Compound  System  Method  Remark  Result
[Ba(H<sub>2</sub>PO<sub>4</sub>)(H<sub>2</sub>O)<sub>8</sub>]⁺ in aqueous solution  tricapped trigonal prismatic, singlet, ligand bound by 1 phosphoryl O, protonated at phosphoryl O ×2; ligand, in any protonation state: phosphate  B3LYP-D4/C-PCM with no outer waters  -  highest harmonic wavenumber 3847 cm-1
α-cristobalite SiO2(101) with 4.9 single silanols per nm²  O atom (in Cl3HMoO; bonded to H and Mo; accepting an H bond from O, donating an H bond to O) of the adsorbed product of the step O-MoCl4* + H2O → O-MoCl3(OH)* + HCl (earlier: MoCl5 binds at O-H and loses Cl as HCl), coverage 0.61 per nm²  r2SCAN+rVV10  the product may have lower forms  bond length O-H 1.00 Å; bond length O-Mo 1.86 Å; hydrogen-bond length from H to its acceptor (accepted from O) 1.99 Å; hydrogen-bond length from H to its acceptor (donated to O) 1.64 Å; height above the adsorbate-free surface's top heavy atom 1.4 Å
a-GaZnO (Ga:Zn = 5:1)  Ga atom (neighbours O at 1.80, 1.83 and 1.89 Å; nearest metal Ga at 2.74 Å; 1.8 Å from the defect) with the most spin in its sphere at an O vacancy holding one H (charge 0; as H on metal; the missing O was bonded to 3 Ga; nearest metals Ga at 1.6 Å, Ga at 1.8 Å, Ga at 2.0 Å, Ga at 3.5 Å and Ga at 3.5 Å)  HSE06 on r2SCAN geometries  not checked against measurements; a learned potential made the glass; the structure isn't a minimum in HSE06; this method's Ga and In couplings were 30 to 70% too small in two measured radicals; the isotropic part lacks core polarization; this form is never the stable one in HSE06  isotropic ⁶⁹Ga hyperfine coupling 1487 MHz; principal ⁶⁹Ga hyperfine value (smallest in size) 1414 MHz; principal ⁶⁹Ga hyperfine value (middle in size) 1418 MHz; principal ⁶⁹Ga hyperfine value (largest in size) 1629 MHz
transition state of the gas-phase ligand exchange MoH2Cp2 + BCl3 → MoHCp2Cl + BHCl2  along the singlet reaction coordinate  ωB97X-D3(BJ)  -  Mo-H distance (breaking bond) 2.31 Å; Mo-H Mayer bond order (breaking bond) 0.15; B-Cl distance (breaking bond) 1.90 Å; B-Cl Mayer bond order (breaking bond) 0.91; Mo-Cl distance (forming bond) 3.05 Å; Mo-Cl Mayer bond order (forming bond) 0.28
H at the Ir(111)/β-Si<sub>3</sub>N<sub>4</sub>(0001) coincidence interface  1.60 nm² of interface per solute atom, surface cell ratio 25:3, relative rotation 30°, residual Si<sub>3</sub>N<sub>4</sub> strain 3.2% / 3.2%  DFT-r2SCAN  not checked against measurements; an idealized interface, with no sites tried inside the Si3N4  segregation energy from an interstitial site in bulk Ir (negative if bound) (most stable site) -1.48 eV
amorphous HfO<sub>2</sub> surface with a starting OH density of 6.7 nm⁻², of which 3.3 nm⁻² has been replaced by fluorine  A = 1.20 nm² per surface cell  RPBE//r2SCAN+rVV10  a rebuilt layer, which a real surface needn't reach; one patch of a glass that a learned potential made  shift of the vacuum level from the unmodified surface (against the potential deep in the slab) 1.11 eV
gas-phase silylation reaction TaCl<sub>5</sub> + SiH<sub>2</sub>Cl<sub>2</sub> → Ta(SiHCl<sub>2</sub>)Cl<sub>4</sub> + HCl  -  PBE0-D3(BJ)//ωB97X-D3(BJ)  not checked against measurements  activation enthalpy at 298 K (from separated reactants, singlet path) 129.0 kJ/mol
monoclinic P21/c ZrO<sub>2</sub> with 18.8% cation-site Nd doping and 4.69% of O sites vacant for charge compensation  stress-free, Zr<sub>26</sub>Nd<sub>6</sub>O<sub>61</sub> SQS supercell, one configuration  r2SCAN+rVV10  -  monoclinic angle 97.2 degrees; volume per cation site 36.52 Å³